DFT results

AlGa2SbSe4Te2 (R3m), 1 + 1 superlattice by r2SCAN+D3(BJ) => theoretical band gap 0.22 eV
GeNb6Sb (Pm-3), 1 + 1 superlattice by HSE06 hybrid DFT => theoretical band gap 0.00 eV
AgBa2IrS4 (Amm2), 2 + 2 superlattice by DFT-LDA => theoretical band gap 0.00 eV
Co3Mo4Nb2Ru3 (Pmm2), 1 + 1 superlattice by PBEsol+DMFT => theoretical band gap 0.00 eV
Ge3MoSiW (Amm2), 1 + 1 superlattice by DFT (PBEsol) => theoretical band gap 0.00 eV
K2BiSbS2Te2 (P21/m), 2 + 2 superlattice by MN15-L => theoretical band gap 1.17 eV
Au4CuIn (Cmmm) by HSE12s => theoretical band gap 0.00 eV
Mo3NbTa2 (R-3m) by DFT-LDA => theoretical band gap 0.00 eV
Rh2SiTi (I4/mmm) by vdW-DF-cx => theoretical band gap 0.00 eV
S2SnTe2Zr (Cm) by r2SCAN+D3(BJ) => theoretical band gap 0.00 eV
LaRhIn2 (Cmcm) by DFT-LDA => theoretical band gap 0.00 eV
BiSnTe3 (P2_1/m) by HSE06 hybrid DFT => theoretical band gap 0.00 eV
Mn3RhZr4 (P4/mmm) by DFT (PBEsol) => theoretical band gap 0.00 eV
Hf2InMg (P4/mmm) by HSE06 hybrid DFT => theoretical band gap 0.00 eV
CaIr2O6Sr (C2/m), 2 + 2 superlattice by HSE06 hybrid DFT => theoretical band gap 0.00 eV
NaCuClI (P3m1) by r2SCAN+D4 => theoretical band gap 1.90 eV